Calculated properties

formula & symmetry & theory & calculated E$_{g}$ (with SOC) [eV] \\
\hline
Mo$_{3}$WV$_{3}$ & P2$_{1}$/m & DFT-r2SCAN & 0.00 \\
PdTeS & C2/m & DFT-HSE06 & 0.00 \\
SnIn$_{2}$GeTe$_{4}$ & P2/m & DFT-HSE06 & 0.00 \\
BaPdZnSb2 & P4/nmm & DFT-HSE06 & 0.00 \\
NbTa$_{2}$C$_{2}$ & C2/c & DFT-r2SCAN & 0.00 \\
Hf$_{2}$MgSc$_{6}$ & P-6m2 & DFT-r2SCAN & 0.00 \\
Rh$_{2}$NiHf & P4/mmm & DFT-r2SCAN & 0.00 \\
cubic antiperovskite Ba3SbN & Pm-3m & r2SCAN+rVV10 & 0.00 \\